Computed values

compound	space group	case	functional	remark	surface energy per unit area [J m-2]
(111) Hg6Ac surface	P4/mmm	-	DFT-r2SCAN	-	0.48
(111) Ga3Os surface	P42/mnm	-	DFT-r2SCAN	may be polar	1.46
ZnBe3Se4	P-43m	(331) surface	DFT-r2SCAN	-	0.70
(101) strontium selenate surface	I41/a	-	r2SCAN+rVV10	-	0.78
Ca2MgWO6	P21/c	(010) surface	DFT-r2SCAN	-	1.23
(102) HfTe4 surface	P21/m	-	DFT-r2SCAN	-	0.11
Ga2BiAs	P-4m2	(112) surface	r2SCAN+rVV10	-	0.57
Ba4Sn2Bi5	P2/m	(20-1) surface	r2SCAN+rVV10	-	0.54
MgAl2S4	Pnma	(121) surface	r2SCAN+rVV10	-	0.76
Ag2HgSiSe3S	Cm	(11-1) surface	DFT-r2SCAN	perhaps lowered by a distortion	0.28
YMn2Ge2	I4/mmm	(001) surface	DFT-r2SCAN	-	1.22
Mg2CoAl8	P4/mmm	(102) surface, no spin	DFT-r2SCAN	-	1.16
(0001) InBi3S6 surface	R3m	-	r2SCAN+rVV10	-	0.14
MgHg2Te3	Cc	(13-3) surface	DFT-r2SCAN	-	0.22
(012) Ti2GeSi surface	P21/m	-	DFT-r2SCAN	-	1.36
Zr2Sb	I4/mmm	(116) surface	DFT-r2SCAN	-	1.47